Simulation summary

| Crystal | Space group | Case | Functional | Remark | Result |
|---|---|---|---|---|---|
| amorphous gallium zinc oxide with an atomic Ga:Zn ratio of 1:1 | - | O atom (bonded to 1 Ga and 2 Zn at 1.88 to 1.92 Å), undefected host, quenched structure no. 6 | HSE06 on r2SCAN geometries | such values missed their lab check; a learned potential made the glass | ¹⁷O quadrupolar coupling constant C_Q 4.41 MHz |
| TiSi$_{2}$ | Cmcm | C49 structure, axes a < c < b, uniaxial tension along [010], other stresses relaxed | DFT-r2SCAN | - | ε$_{trans}$ along [100] at ε$_{axial}$ = +26.2% -3.3 %; ε$_{trans}$ along [100] at ε$_{axial}$ = +27.5% -3.5 % |
| AlN(10-10), with one OH on each top Al and one H on each top N | - | band of the bend of NH bonded to three Al (the lower in wavenumber of 2 such; one mode per cell) at the reacting site after the step O-H* + HfCl4 → O-HfCl3* + HCl, 0.9 nm² cell | rev-vdW-DF2 | the product may have lower forms | harm. freq. 942 cm-1 |
| thermal ALD of Ni on Ni(111) from Ni(EtCp)2, then O2, then CH3OH | - | doses: 10 Pa for 2 s then 100 Pa for 10 s then 100 Pa for 10 s, with 5 s purges | a mean-field microkinetic model on RPBE//rev-vdW-DF2 (worse than guessing on published processes) | this model missed its lab check; the model has no sink for the precursor's carbon, so any that stays limits growth; saturation is unsure, as dense layers rebuild the surface; no growth of Ni, with solid NiO favoured; that may be false, as this functional puts deposition too far uphill | net Ni loading per cycle at T = 100 °C 0.00 atoms/nm²; net Ni loading per cycle at T = 200 °C 0.00 atoms/nm² |
| bixbyite In$_{2}$O$_{3}$ | - | silicon-gallium pair ($\mathrm{Si_{In}}$–$\mathrm{Ga_{In}}$), charge +1, C1 symmetry, further mode above the host's phonon bands: the 2nd highest of 2, largest on an O with 1 Ga, 2 In and 1 O as neighbours | DFT-r2SCAN | - | harm. freq. 660 cm-1 |
| gas-phase dissociation Pt(CO)2(NCMe)⁺ (rearranged) → Pt(CO)(NCMe) + CO⁺ | - | NCMe: acetonitrile | ωB97M-V//ωB97X-D3(BJ) | not checked against measurements; unsure, as CCSD(T) disagrees | dissociation energy at 0 K 7.73 eV |
| diamond cubic Si | Fd-3m | Au on Si's site next to Sb on Si's site, charge 0, spin 1, about C3v symmetry, nucleus: Sb with 3 Si at 2.52 to 2.53 Å and 1 Au at 2.62 Å, part of the defect, 2.62 Å from the atom with the most spin | PBEsol on HSE06 geometries | the ground state is unsure; rough, as it's sensitive to the k-mesh; the isotropic part lacks core polarization; in a test radical the isotropic part was over 25% off the all-electron value | isotropic ¹²¹Sb hyperfine coupling constant -57.2 MHz; anisotropic ¹²¹Sb hyperfine constant b (A∥ = a + 2b) -1.92 MHz |
| the reaction CH3CH2OH* → CH2CH2OH* + H* on Mo(110) precovered with 8.9 Cl per nm² | - | 1.12 nm² cell | optB88-vdW//rev-vdW-DF2 | the same calculation in rev-vdW-DF2 missed its lab check on clean surfaces' barriers; the layer rearranges into a higher form than its reference, and a lower one may exist | activation barrier relative to the adsorbed reactant 1.90 eV; reverse E$_{a}$ relative to isolated adsorbed products 0.78 eV; apparent activation barrier, referenced to the gas-phase reactant 1.55 eV |
| Si-N bond breaking by aqueous NH$_{4}$⁺/HF$_{2}$⁻ etchant in the Si nitride model cluster Si(NHSiH$_{3}$)$_{2}$(NH$_{2}$)-NHSiH$_{3}$ | - | 3 extra explicit H2O, [preassociated etchant] = 1 M, associative mechanism | ωB97M-V/SMD//B3LYP-D4 | this method missed its lab check; the change with temperature is unreliable; probably overstates the barrier, as another protonated group would leave first; ωB97M-V's Si-N barriers are far below those from measured etch rates | Gibbs free energy barrier at 80 °C (largest rise from the reactants or any preceding minimum) 48.2 kJ mol⁻¹; log₁₀(k$_{TST}$/s⁻¹) per bond (80 °C, [preassociated etchant] = 1 M) 5.7 |
| Ti-doped 4H-SiC (P6₃mc, 3.0×10²¹ cm⁻³, 6.25% of C sites substituted) | - | periodic neutral impurity centers of C$_{1h}$ symmetry, pseudo-cubic site with a first shell of 4 Si, pristine r2SCAN lattice vectors, non-SOC calculation | TASK on r2SCAN geometries | not checked against measurements; the structure may be peculiar to so small a cell; the conduction band edge is ill-defined | doping-induced energy shift of the bottom level of the split CB edge manifold -1.331 eV; spectral weight (split conduction band edge, lowest level) 10 %; change in energy on doping of the second-lowest level arising from the conduction band edge splitting -0.218 eV; spectral weight of the second-lowest level of the split conduction band edge 21 %; 3rd-lowest CBM sublevel shift (doped minus undoped) -0.060 eV; w$_{3}$ of the split conduction band minimum 17 % |
| TaSi2 | P6222 | interstitial Be | DFT-r2SCAN | not checked against measurements | heat of solution of Be from bulk beryllium 1.76 eV |
| zinc-blende GaAs | F-43m | Pt on Ga's site, charge +1, spin 1, about Cs symmetry, nucleus: As with 1 Pt at 2.44 Å and 3 Ga at 2.47 to 2.48 Å, 2.44 Å from the atom with the most spin | PBEsol on HSE06 geometries | the ground state is unsure; sensitive to the k-mesh; the isotropic part lacks core polarization; in a test radical the isotropic part was over 25% off the all-electron value | ⁷⁵As isotropic hyperfine coupling constant a$_{iso}$ 92.1 MHz; b(⁷⁵As) (anisotropic hf term, A∥ = a + 2b) 28.8 MHz |
| Ta2N | P-31m | Ga migration by the vacancy mechanism, on Ta's site, paired with a vacancy of Ta | RPBE on r2SCAN geometries | not checked against measurements | vacancy–solute binding energy, positive for attraction 0.63 eV |
| bare monoclinic ZrO2(001) | - | ordered monolayer of the amine C12H27N (R-NH2 → RNH2*, R = dodecyl), 2.48 molecules per nm², 2 per cell | BEEF-vdW on rev-vdW-DF2 geometries | this kind of calculation missed its lab check; such changes were mostly too negative; the surface may rebuild to a lower form; includes a rearrangement of the surface | work function shift ΔΦ on coating (vacuum-level step, excluding band bending) -1.45 eV |
| hydroxylated hexagonal La$_{2}$O$_{3}$(0001) surface at a coverage of 10.0 OH nm⁻² | - | surface O atom (bonded to H and 2 La, and to Al of the adsorbate; 0.2 Å above the adsorbate-free surface's top heavy atom) beside the adsorbed product of the step O-H* + AlMe3 → O-AlMe2* + CH4, adsorbed at a surface density of 0.83 × 10¹⁴ per cm² | r2SCAN on r2SCAN+rVV10 geometries | one of several forms of this termination; the surface is metastable, as it has a lower form; the product may have lower forms | Q$_{Bader}$ of O (ground state) -1.44 e |
| elementary step CpH* → (Cp)* + H* on the Al termination of Ni$_{2}$Al$_{3}$(10$\bar{1}$1) | - | - | RPBE//rev-vdW-DF2 | not checked against measurements | Δ$_{r}$E for separately adsorbed species -0.09 eV |
| reaction Cu(P(CH3)3)(acac)* → Cu(acac)* + P(CH3)3* on Al-terminated θ-CuAl2(001) precovered with 1.6 acac per nm² | - | 1.83 nm² cell, acac: acetylacetonate | harmonic transition-state theory on rev-vdW-DF2 | this method missed its lab check on clean surfaces' barriers; the surface itself rearranges; an adsorbed state may be short-lived; it may split as it lands; the saddle has no imaginary mode on a rigid slab; may be too fast, as any rise to the separated fragments isn't counted | log₁₀ of the forward rate constant k$_{f}$ (s⁻¹) at 200 °C 4.7; log₁₀ of the forward rate constant k$_{f}$ (s⁻¹) at 300 °C 6.1; log₁₀ of the forward rate constant k$_{f}$ (s⁻¹) at 400 °C 7.0 |
| clean p(2×2)-reconstructed Si$_{0.5}$Ge$_{0.5}$(100) surface with asymmetric dimers | - | Mo atom (bonded to 2 O and 2 Cl, and to Ge of the surface) of intact adsorbed MoO2Cl2, adsorbed at a surface density of 0.82 × 10¹⁴ per cm² | r2SCAN ΔSCF on r2SCAN+rVV10 geometries | not checked against measurements; one random arrangement of the alloy; at best metastable, as a reacted form is lower; less sure for a transition metal in a compound | Mo 3d5/2 core-level shift in the initial-state approximation, referenced to Mo with 2 O and 2 Cl bonded neighbours in gaseous MoO$_{2}$Cl$_{2}$ -0.42 eV |
| bare Ir(111) | - | adsorbed product of the step WCl4* → WCl3* + Cl* (earlier: WCl5 dissociates at its bond to Cl), coverage 0.98 per nm² | r2SCAN on r2SCAN+rVV10 geometries | the product may have lower forms | Φ (with adsorbate) 5.59 eV |
| clean Al(111) surface | - | F atom (bonded to C; one of 6 alike) of intact adsorbed hexafluoroacetylacetone (enol), adsorbed at a surface density of 0.91 × 10¹⁴ per cm² | r2SCAN on r2SCAN+rVV10 geometries | the hole is probably overscreened in this small cell | Bader charge on F in the core-hole state, including the charge of the hole 0.04 e; extra electrons in the adsorbate's Bader volumes with the core hole relative to the ground state (overestimate of charge transfer) 0.40 |
| MgF$_{2}$ (110) | - | reaction Mg(C2H5)2* → Mg vacancy + Mg(C2H5)2(g) at a top Mg atom (originally bonded to 5 F), 1.58 nm² surface cell | rev-vdW-DF2//r2SCAN+rVV10 | not checked against measurements | energy change on desorption of the etch product 2.49 eV |
| C$_{2}$H$_{4}$ adsorbed on Si-terminated NiSi$_{2}$(111) with 15.6 × 10¹⁴ atoms/cm² of predeposited Si | - | surface cell area 1.15 nm² | rev-vdW-DF2 | the surface itself rearranges; the layer rearranges into a lower form than its reference | q$_{ads}$ (Bader) -1.14 e; ΔWF on adsorption -0.42 eV; highest unscaled harmonic adsorbate frequency ω$_{max}$ 3014 cm-1 |
| amorphous indium gallium zinc oxide with an atomic ratio of In:Ga:Zn = 1:3:2 | - | O atom (bonded to 1 In and 3 Zn; 2.70 Å from the defect) at an O vacancy with one H 3.6 Å away (charge -1; as H on metal; the missing O was bonded to 1 Ga and 3 Zn; the metals nearest to the vacant site are Zn at 1.2 Å, Ga at 1.6 Å, Zn at 2.4 Å, Ga at 3.0 Å and Ga at 3.5 Å) | DFT-r2SCAN | not checked against measurements; a learned potential made the glass; metals trap two of the electrons, and in HSE06 such forms are almost never as stable as charge +1; without the cell's charged background, about 0.2 eV higher per unit of positive charge; with the core hole its sign may differ | initial-state O 1s core-level binding energy shift relative to the O average in the defect-free film -0.32 eV; initial-state contribution to the O 1s binding energy shift, referenced to the same atom with no defect present -0.19 eV |
| 4H-SiC | - | vanadium replacing silicon, most stable geometry for each charge state | DD-r2SCAN | not checked against measurements | algebraically smallest eigenvalue of P$_{ij}$, the elastic dipole tensor, in the +1 charge state with E$_{F}$ at the valence-band edge (positive if the crystal expands) -0.5 eV; intermediate principal double-force moment of the defect (elastic dipole, positive = expansive), charge +1, Fermi level at the top of the valence band 4.7 eV; largest eigenvalue of the defect force-dipole tensor at charge +1, with the Fermi level at the valence band edge (positive when the defect expands the lattice) 4.7 eV |